Calculations on the ligand transfer F* + TiCl4 → Cl* + TiFCl3, which hands Cl to a top Al atom (originally bonded to 2 O and 2 F) on fluorinated α-Al2O3(0001) with 10.2×10¹⁴ F/cm² (surface area of 1.37 nm² per cell) with r2SCAN+rVV10 (remark: this method missed its lab check on barriers; a higher saddle may lie on the way; a lower path may exist; the starting site has a lower form) yield an activation energy Ea, referenced to the adsorbed state of 0.07 eV, a transition-state energy relative to the separated reactants of -0.79 eV, a reverse reaction barrier with the products still adsorbed of 0.23 eV and an overall barrier height with desorption, max(Ej − Ei) for state j after state i of 1.01 eV.

With ωB97M(2) with measured sublimation enthalpies, we obtain for the reaction Ni(CH2CHCH2)2(g) → Ni(s) + 3 C2H2(g) + 2 H2(g) (remark: the same calculation in ωB97M-V missed its lab check) a ΔHr at 298 K of 6.44 eV.

With r2SCAN, we obtain for an Al–Mg defect pair (Al_Zn–Mg_Zn) in IGZO (InGaZnO4) (P2/m, no. 10) (Ga and Zn ordered in rows, charge +1, atom: Mg with 5 O at 1.96 to 2.19 Å, part of the defect) a ground-state Bader charge of Mg of 1.68 e.

With rev-vdW-DF2, we obtain for the reaction SiHCH3* → SiCH3* + H* on Cu(111) a dTS(Si-H), breaking bond of 2.08 Å, an abs(ν_imag) at the TS, rigid slab of 453 cm^-1, a total net Bader charge of the adsorbed species in the TS geometry of 0.18 e and a zero-point energy contribution to the forward activation barrier of -0.08 eV.

With PBE0-D3(BJ), we obtain for the gas-phase reaction SiCl3CH2CHCH2 → CH2CHCH2 + SiCl3 (remark: not checked against measurements) a reaction enthalpy at 298 K of 304.0 kJ/mol and a molar reaction entropy at 298 K, 1 bar of 169 J/(mol K).

With HSE06 on r2SCAN geometries (VASP), we obtain for selenium on a silicon site at a coherent twin boundary (CTB) on (111) in silicon (Si) (Fd-3m, no. 227) (charge state 0, relative to its bulk site) (remark: not checked against measurements) a segregation energy in a hexagonally stacked layer 1.2 Å from the fault centre of 0.027 eV and a site energy at 2.0 Å from the fault center (cubic stacking) of -0.146 eV.

With RPBE//r2SCAN+rVV10, we obtain for the etch step (*N)2(*NH)SiF + H2O(g) → (*N)2SiF(OH)···*NH2 (H2O adding across the Si-N back bond (to *NH)) on β-Si3N4(0001) with 6.0 × 10¹⁴ F/cm² and 6.0 × 10¹⁴ NH/cm² (simulation cell of 1.50 nm²) (remark: not checked against measurements) an adsorption energy of the pre-reaction complex (negative if exothermic) of -0.05 eV and an energy of the product state with respect to the non-interacting reactants of 1.23 eV.

With ωB97M-V/SMD//B3LYP-D4 with 12 explicit outer waters and a learned potential's vibrations, we obtain for the aqueous conversion of [Ta(C2H4NO2)(OH)4] (octahedral, singlet, ligand bound by 1 O on N and 1 carbonyl O, protonated at amide N) to [Ta(C2H4NO2)(OH)4(H2O)] (pentagonal bipyramidal, singlet, ligand bound by 1 O on N and 1 carbonyl O, protonated at amide N) (balanced by liquid water; ligand, in any protonation state: acetohydroxamate) (remark: not checked against measurements; unsure by about 10 kJ/mol) a standard-state Gibbs free energy change (25 °C) of 33.0 kJ/mol.

Calculations on the gas-phase dissociation Ge(O)H⁺ (rearranged) → GeH⁺ + O with ωB97M-V//ωB97X-D3(BJ) (remark: not checked against measurements) yield a ΔE_diss(0 K) of 6.70 eV.

Calculations on the reaction P-O + H2O → P-OH + H-O of one molecule with one P-O bond in glassy phosphosilicate network of composition Si32P4O74 with 0.125 P atoms per Si (for cleavage of one typical 1.54 Å bond between the P under attack (bound to 4 O) and the departing O (bound to 1 P and 1 Si, bond angle 157°)) with transition-state theory on r2SCAN+rVV10 (remark: not checked against measurements; the glass is a bond-switching model; other bonds change too; the highest of 2 saddles; the H passes by way of another atom; includes the molecule's move from another atom, where it may react more easily; a higher saddle may lie on the way; no tunnelling or back reaction) yield a log10(A/s⁻¹) at 25 °C (ZPE term included in A) of 15.2, a log10 of the first-order rate constant in s⁻¹ at 400 °C for a molecule adjacent to the bond of 6.3, a log10(A/s⁻¹) at 400 °C (ZPE term included in A) of 14.3, a log10 of the first-order rate constant in s⁻¹ at 900 °C for a molecule adjacent to the bond of 9.5 and a log10(A/s⁻¹) at 900 °C (ZPE term included in A) of 14.1.

With ωB97M-V/SMD//B3LYP-D4 with no outer waters, we obtain for aqueous [Sn(C3H2O4)(H2O)2] (distorted seesaw, singlet, ligand bound by 2 carboxyl O; ligand, in any protonation state: malonate) an ε_HOMO of -9.765 eV, an ε_LUMO (orbital may be diffuse) of 0.497 eV, an implicit solvation energy of -184.1 kJ/mol and an electric dipole moment of 18.96 D.

With r2SCAN, we obtain for LaPdSn (P-62m, no. 189) (at the r2SCAN equilibrium geometry) a ρ₀λ product along a (constant mean free path approximation) of 76.0 ×10⁻¹⁶ Ω m², a (ρ₀λ)_c, constant mean free path of 25.6 ×10⁻¹⁶ Ω m² and a resistivity-mean free path product ρλ in the constant-λ approximation (from the orientationally averaged conductivity) of 45.9 ×10⁻¹⁶ Ω m².

Calculations on a Zn atom (bonded to 4 O; 2.64 Å from the defect) at interstitial H (charge -1; as H on metal; nearest metals Zn at 1.6 Å, In at 2.1 Å, Zn at 2.6 Å, Zn at 3.2 Å and Zn at 3.2 Å) in amorphous In-Zn-O with In:Zn = 1:5 with HSE06 on r2SCAN geometries (remark: such values missed their lab check; a learned potential made the glass; usually not the lowest form at this charge) yield a C_Q(⁶⁷Zn) of 18.8 MHz.

Calculations on a stack of HfO2/SiO2 on Si0.75Ge0.25(001) strained to Si (interface 4, the lower (001) face of Si0.75Ge0.25 against SiO2) with TASK (remark: one small model of the interface; the alloy is an ordered stand-in; the same calculation in HSE06 missed its lab check) yield a valence-band offset between Si0.75Ge0.25 and amorphous SiO2, positive when the Si0.75Ge0.25 VBM is higher of 3.86 eV and a CB offset for electrons in Si0.75Ge0.25 at the barrier of amorphous SiO2, EC(a-SiO2) − EC(Si0.75Ge0.25) of 3.80 eV.

Calculations on the gas-phase reaction Si(SiH3)Cl3 → Si(SiH3)Cl2 + Cl with CCSD(T)//PBE0-D3(BJ) yield a bond-breaking enthalpy at 298 K of 444.4 kJ/mol.

Calculations on gaseous WI2 (name: tungsten diiodide) with B2GP-PLYP-D3(BJ)//ωB97X-D3(BJ) (remark: not checked against measurements; probably a little low, as the bonds to iodine come out too short) yield a vertical electron affinity of 1.81 eV and a vertical electron detachment energy of the anion of 2.24 eV.

Calculations on the second transition state in the aqueous cleavage of the Si-N bond of Si(NH2)2F-NHSiH3 (a cluster model of silicon nitride) by water (2 further explicit waters, in pure water, associative path; at this point: 3 H transfers) with ωB97M-V/SMD//B3LYP-D4 yield a Wiberg index of the scissile Si–N bond to the leaving group of 0.72, an IAO charge on the central Si atom of 1.79 e and an IAO charge on the leaving N of -1.19 e.

Calculations on the reaction O-H* + O-AlCl2* → (O)2AlCl* + HCl (later ligand exchange; following O-H* + AlCl3 → O-AlCl2* + HCl; the grafted Al is bonded to one O and one OH of the surface) on amorphous SiO2 with 4.1 OH/nm² (A = 1.45 nm² per surface cell) with ωB97M-V//r2SCAN+rVV10 (remark: r2SCAN+rVV10 missed its lab check on barriers; one patch of a glass that a learned potential made; other bonds change too) yield a reverse activation barrier measured from the adsorbed final state of 0.30 eV and an overall kinetic barrier for reaction and desorption (largest cumulative climb between any state and a later one) of 1.80 eV.

With HSE06 ΔSCF on r2SCAN+rVV10 geometries, we obtain for a C atom (in C3H8HfN; bonded to 3 H and C) of the adsorbed product of the step O-H* + (O)2Hf(NEtMe)2* → (O)3Hf(NEtMe)* + HNEtMe (earlier: Hf(NEtMe)4 binds at O-H and loses NEtMe as HNEtMe, then the grafted group loses NEtMe as HNEtMe to another O-H) on hydroxylated monoclinic HfO2(-111) surface (2.3 terminal OH/nm², 2.3 bridging OH/nm²) (surface coverage 0.76 nm⁻²) (remark: not checked against measurements; the product may have lower forms) a carbon 1s core-electron binding energy shift (ΔCEBE) from the C site with 3 H and one C as bonded neighbours in an isolated TEMAH molecule of 0.05 eV.

Calculations on Th at the Σ9 (114)[1-10] symmetric tilt grain boundary in fcc Ir (one solute atom per 1.25 nm²) with RPBE (remark: only its sign in r2SCAN was checked against measurements; the parted cell's thin grains changed as it relaxed) yield a free-surface minus interface segregation energy per solute atom (Rice-Wang, negative = embrittling), with the most stable site on either fracture surface of -1.28 eV.

With ωB97M-V//ωB97X-D3(BJ), we obtain for Re(O)H⁻(g) → ReH(g) + O⁻(g) (remark: not checked against measurements; includes a large, rough spin-orbit shift) a ΔE_diss(0 K) of 6.07 eV.

Calculations on TiO2 (anatase) (monodomain C2/m phase under (101) epitaxial strain of +2%, referred to ideal anatase axes, fixed-strain response at 0 K) with PBEsol (remark: the same calculation in r2SCAN+rVV10 missed its lab check) yield a mean static relative permittivity of 64.8, an out-of-plane static dielectric constant of 49.7, an εs along a of 54.8, a zero-frequency dielectric constant for E ∥ b of 109 and a total (ionic + electronic) dielectric constant in the c direction of 30.5.

Calculations on the reaction CH2* → CH* + H* on Si-terminated hexagonal MoSi2(10-11) with harmonic transition-state theory on r2SCAN+rVV10//rev-vdW-DF2 (remark: the same calculation in rev-vdW-DF2 missed its lab check on barriers) yield a log10(kf/s⁻¹) at 200 °C of 4.6, a log10(kf/s⁻¹) at 300 °C of 6.1, a log10(kf/s⁻¹) at 400 °C of 7.1 and a log10(k_rev/s⁻¹) at 300 °C, per site at unit coverages of 5.9.

With CCSD(T)//ωB97X-D3(BJ), we obtain for electron ionization of gaseous RhF(NH2) with neutral loss of RhF to leave NH2⁺ and 2 free electrons (remark: not checked against measurements; a ground state's spin is unsure) a 0 K thermochemical threshold energy of 13.99 eV.

Calculations on the transition state of the gas-phase protolysis Ru(C2H5)Cp(CO)2 + N2H4 → Ru(NH2NH)Cp(CO)2 + C2H6 (on the singlet surface) with ωB97X-D3(BJ) yield a H-C distance (forming bond) of 1.44 Å and a Mayer bond order of the developing hydrogen–carbon bond of 0.43.

With transition-state theory on ωB97M(2)//PBE0-D3(BJ), we obtain for the gas-phase reaction S(OMe)2 → SH(OMe) + HCHO (remark: not checked against measurements) a log10(k∞/s⁻¹) at 200 °C of -24.9, a log10(k∞/s⁻¹) at 300 °C of -18.2 and a log10(k∞/s⁻¹) at 400 °C of -13.5.

Calculations on the band of the Ge-H stretch of GeH bonded to three Ge (one mode per cell) at the reacting site before the step Ge-H* + SiMe3(NMe2) → Ge-SiMe3* + HNMe2 on H-passivated Ge(100)-2×1 surface made up of H–Ge–Ge–H dimers (in-plane cell area of 1.3 nm²) with rev-vdW-DF2 (remark: not checked against measurements) yield an infrared intensity per cell for polarization perpendicular to the surface of 24 km/mol.

With rev-vdW-DF2, we obtain for adsorbed RuCl3 on Ru(0001) (remark: this method missed its lab check on binding energies; some starts fell apart, so it may be short-lived) a harmonic free energy of adsorption at 10 Pa and 200 °C of -3.87 eV, a harmonic free energy of adsorption at 10 Pa and 300 °C of -3.58 eV and a harmonic free energy of adsorption at 10 Pa and 400 °C of -3.31 eV.

With rev-vdW-DF2//r2SCAN+rVV10, we obtain for the reaction Al(CH3)2* + F* → Al vacancy + AlF(CH3)2(g) at a top Al atom (originally bonded to 5 F) on amorphous AlF3 (a-AlF3) (surface area of 1.39 nm² per cell) (remark: not checked against measurements; a state may be metastable; one site of one small amorphous model) an E_des of the etch product of 2.56 eV.

With r2SCAN+rVV10, we obtain for pseudomorphic Ti on bare TiN(111), ending in Ti an epitaxial strain vs. relaxed hcp (0001) of the film material (tension > 0) of 2.0 %.

Calculations on adsorbed CH3C(CH2)NH2 on Al/Ni-terminated NiAl(110) with detailed balance with unit sticking on optB88-vdW//rev-vdW-DF2 (remark: the same calculation in rev-vdW-DF2 missed its lab check on binding energies) yield a common logarithm of the desorption rate coefficient k_des in s⁻¹ at 200 °C of 7.3, a common logarithm of the desorption rate coefficient k_des in s⁻¹ at 300 °C of 8.9 and a common logarithm of the desorption rate coefficient k_des in s⁻¹ at 400 °C of 10.0.

Calculations on gaseous GeCl3I (name: trichloroiodogermane) with B2GP-PLYP-D3(BJ)//ωB97X-D3(BJ) (remark: not checked against measurements; probably a little low, as the bonds to iodine come out too short) yield a vertical electron affinity of 1.02 eV and a vertical electron detachment energy of the anion of 3.31 eV.